Al3Ga6As5TeSb3 in Cm, no. 8, close pair; SCAN+rVV10 (remark: doubtful: it includes the strain energy of another functional's geometry); defect pairing energy (negative when pairing is favourable) 0.239 eV
YSc6Se7S in Pmm2, far pair; HSE06 (remark: doubtful: it includes the strain energy of another functional's geometry); defect pairing energy (negative when pairing is favourable) 0.360 eV
Mo-Sc-Co compound Mo3ScCo8 in P-1, no. 2, middle pair; PBEsol (remark: doubtful: the cells may be in different spin or electronic states, so their differences needn't come from the stated change); defect pairing energy (negative when pairing is favourable) -0.652 eV
SrHf14Si9 in Cm, close pair; HISS (remark: doubtful: it includes the strain energy of another functional's geometry); defect pairing energy (negative when pairing is favourable) -0.531 eV
In8PoS7Se4 in Cm, no. 8, close pair; r2SCAN; defect pairing energy (negative when pairing is favourable) 0.380 eV
Mg-Al-Pt compound Mg7AlPt4 in C2, no. 5, middle pair; CHGNet 0.3.0 (machine-learned potential) (remark: doubtful: the cell, or its vacuum, may be too small for this result); defect pairing energy (negative when pairing is favourable) 0.025 eV
La-Zr-Zn-Sn compound La5ZrZn6Sn6 in P31m, no. 157, close pair; MACE-MPA-0 (machine-learned potential); defect pairing energy (negative when pairing is favourable) -0.513 eV
LuCd8S9 in Cm, middle pair; HSE06 (remark: doubtful: it includes the strain energy of another functional's geometry); defect pairing energy (negative when pairing is favourable) 0.463 eV
InNiLa3SbS6 in P1, no. 1, close pair; SOGGA (remark: not the ground state; doubtful: it includes the strain energy of another functional's geometry); defect pairing energy (negative when pairing is favourable) -2.475 eV
BaRh4SO7 in R-3m, far pair; r2SCAN; defect pairing energy (negative when pairing is favourable) -0.061 eV
Pb6SbSnS8 in P1, close pair; SevenNet-l3i5 (machine-learned potential); defect pairing energy (negative when pairing is favourable) 0.209 eV
Ta9Re2Si16 in C2, middle pair; vdW-DF2 (remark: doubtful: it includes the strain energy of another functional's geometry); defect pairing energy (negative when pairing is favourable) -0.897 eV
Ir4SeO7 in P1, no. 1, far pair; HSE12s (remark: doubtful: it includes the strain energy of another functional's geometry); defect pairing energy (negative when pairing is favourable) -0.744 eV
Ti11PbAl4O2 (titanium lead aluminum oxide) in Pm, no. 6, close pair; r2SCAN+rVV10 (remark: doubtful: it includes the strain energy of another functional's geometry); defect pairing energy (negative when pairing is favourable) -0.117 eV
Ta8CaPd7 in Cm, middle pair; PBEsol; defect pairing energy (negative when pairing is favourable) -0.356 eV
Al7GeC4O4 in C2/m, no. 12, far pair; LDA (remark: doubtful: it includes the strain energy of another functional's geometry); defect pairing energy (negative when pairing is favourable) -0.922 eV